Calculations on Ba2BiTaO6 (R-3) with r2SCAN yield a volume of 15.8 Å³/atom. With r2SCAN, we obtain for tetragonal MnTi$_3$N$_3$ (P4/mmm, #123) a volume of 10.2 Å³/atom. Calculations on monoclinic RbNi$_4$O$_8$ (C2/m, #12) with r²SCAN+rVV10 yield a volume of 14.0 Å³/atom. Calculations on tetragonal YRh$_4$Si$_4$ (I4/mmm, #139) with r2SCAN yield a density of 7.72 g/cm³, an energy above competing phases of 92 meV/atom, a cohesive energy of 5.90 eV/atom and a states at Fermi level of 0.61 per eV per atom. With r2SCAN, we obtain for orthorhombic NiPdAs (Imm2, #44) (NSP calculation) a volume of 14.2 Å³/atom. With r2SCAN, we obtain for trigonal NiZnSb$_2$ (P$\bar{3}$m1, #164) a shear modulus of 39.9 GPa and a Young's modulus of 104 GPa. Calculations on orthorhombic BeGeN$_2$ (Pmc2$_1$, #26) with r2SCAN yield a volume of 9.2 Å³/atom. With PBEsol+DMFT at 600 K with a fixed double counting, we obtain for trigonal FeTiI$_4$ (P$\bar{3}$m1, #164) (double counting: fixed, kelvin: 600) a magnetic ions' share of the states at the poorer edge of the gap by DMFT, taken as 0 if there is no gap or a wide band sets it of 15 %. With PBE, we obtain for W2Os5SiB2 (P4/mbm) a net magnetic moment of 0.00 μB/atom. With r²SCAN+U, we obtain for monoclinic LiNi$_2$F$_6$ (C2, #5) a largest atomic moment of 1.74 μB, a magnetisation of 0.00 T and a lead of parallel spins over the best other order of -1.1 meV per magnetic atom. Calculations on NiAs-type VP with r2SCAN yield a density of 4.86 g/cm³, a cohesive energy of 4.95 eV/atom and a states at Fermi level of 0.38 per eV per atom. As measured, it has a density of 4.7 g/cm³ (hexagonal). With HSE06, we obtain for rhombohedral CoSiTe$_3$ (R$\bar{3}$, #148) a computed band gap of 0.92 eV. With r2SCAN, we obtain for orthorhombic NbO$_2$I (Pnma, #62) a density of 5.22 g/cm³, an energy above competing phases of -16 meV/atom and a cohesive energy of 5.55 eV/atom. Calculations on RbNi2AlO6 (P-31m) with r²SCAN+rVV10 yield a volume of 13.4 Å³/atom. With PBE, we obtain for tetragonal PbF$_4$ (I4$_1$/a, #88) a computed least direct gap of 2.43 eV. With r2SCAN, we obtain for monoclinic La$_3$Ir$_9$Pb$_2$B$_4$ (C2/m, #12) (NSP calculation) a formation energy of -0.60 eV/atom.